Simulation summary

formula & system & functional & remark & N-O distance in the transition state (breaking bond) [Å] & magnitude of the transition state's imaginary frequency (rigid slab) [cm-1] & net Bader charge on the adsorbate in the transition state [e] & zero-point correction to the forward barrier [eV] \\
\hline
bond-breaking step N$_2$O* → N$_2$* + O* on chlorine-precovered molybdenum (110), 8.9 Cl nm⁻² & A = 1.12 nm² & rev-vdW-DF2 & the barrier may be far too high, as the path may not begin at the reactant's lowest pose; the layer rearranges into a higher form than its reference, and a lower one may exist & 1.35 & 99 & -1.31 & -0.05 \\
cleavage of N$_2$O* into N$_2$* and O* on the (111) face of rhodium predosed with 2.5 Me-amd per square nanometre & 1.57 nm² cell, Me-amd: N,N'-dimethylacetamidinate & rev-vdW-DF2 & - & 1.43 & 110 & -0.87 & -0.03 \\